When w-AlN:In with In at 8.33% of cation sites ((0001) thin film under -2% biaxial strain, one quasirandom Al₄₄In₄N₄₈ supercell, monodomain state) is calculated with DFT (PBEsol) (remark: not checked against measurements), the e33 is 1.16 C/m², the e31 is -0.74 C/m², the e15 is -0.50 C/m² and the effective piezoelectric stress coefficient e31,f of a clamped film is -1.05 C/m².

We ran binary-encounter-Bethe (BEB) theory on Hartree-Fock orbitals with an ωB97M-V threshold on gaseous GaHF2 (name: difluorohydridogallium) (remark: not checked against measurements) and found that its peak value of the total electron ionisation cross-section Q_ion is 4.86 Å² and its peak position of the electron-impact ionization cross section is 114 eV.

We ran r2SCAN meta-GGA on a hafnium substitutional on indium paired with a vacancy on the oxygen sublattice (Hf_In–V_O) in IGZO in P2/m, no. 10 (cation-ordered model, In site with 6 nearest-neighbour O averaging 2.19 Å, O site with 1 Ga and 3 In nearest neighbours averaging 2.15 Å, net spin moment 1 μB for charge +2 and 0 μB for charge +1, metastable structure for charge +1) (remark: one charge is never the lowest (negative U); the pair isn't bound at some charges) and found that its configuration coordinate displacement ΔQ for the +2/+1 transition is 4.19 amu^½ Å and its largest atomic displacement between the +2 and +1 charge states is 0.23 angstrom.

When a rhenium substitutional on zinc (Re_Zn) in sphalerite zinc telluride is calculated with r2SCAN+rVV10 (remark: the spin is unsure), the number of unpaired electrons per defect of charge +1 is 0.0, the number of unpaired electrons per defect of charge 0 is 1 and the local magnetic moment on the Re atom in charge state 0, within its PAW sphere is 0.63 μ_B.

We ran r2SCAN+rVV10//rev-vdW-DF2 on CF₂C(O)CC(CF₃)O* → CC(CF₃)O* + CF₂CO* on Rh(211) (remark: the same calculation in rev-vdW-DF2 missed its lab check; the slab's lower magnetic state isn't used) and found that its activation energy from the adsorbed reactant is 0.96 eV.

When interstitial H in amorphous In-Ga oxide (In:Ga = 1:1) (charge -1, with H bonded to Ga at 1.61 Å, Ga at 1.97 Å, and 2.42 Å from the nearest O) is calculated with r2SCAN meta-GGA (remark: a learned potential made the glass; this method's wavenumbers just missed their lab check), the harmonic ν_max of H is 1714 cm⁻¹ and the Q_B(H) is -0.45 e.

When polar orthorhombic (Pca21) Hf₀.₅Zr₀.₅O₂ with Sc on 3.12% of the cation sites and Ta on 3.12% of the cation sites (fully relaxed, single Hf₁₅Zr₁₅ScTaO₆₄ SQS) is calculated with r2SCAN meta-GGA, the mean strain-clamped static permittivity, electronic plus ionic is 23.9, the static k value along the long a-axis at fixed strain is 20.8, the constant-strain static dielectric constant, b-axis component is 26.0 and the static dielectric constant along the polar c axis at fixed strain is 24.9.

When one Xe atom in hydrogenated amorphous silicon carbonitride (SiCN:H) with 21% H (modelled as Si46N32C26H28) (at one cell's lowest site, centred 1.7 Å from the nearest atom of the undisturbed glass, closest contact Xe to H 2.56 Å) is calculated with rev-vdW-DF2 on r2SCAN+rVV10 geometries (remark: not checked against measurements; the glass is a bond-switching model; bonds of the glass change; counted from a lower form of the glass), the insertion energy (from the gas phase, negative when bound) is -0.15 eV.